crystal  symmetry  case  method  result
tetragonal N2 Nb1 Ti1(001) surface  I4$_1$/amd  10.7 Å film  GGA-PBEsol  work function 3.16 eV
rhombohedral Cd2 Se1 Te3 Zn2(11$\bar{2}$0) surface  R3m  11.1 Å film  r2SCAN+D3(BJ)  calculated smallest direct gap 1.673 eV
2H-germanium carbide  -  -  r²SCAN  volume 11.9 Å³ per atom
orthorhombic Ru2 Ta1 Ti1(100) surface  Pmma  4.4 Å film  MACE-MPA-0 (machine-learned potential)  surface energy 2.00 J/m²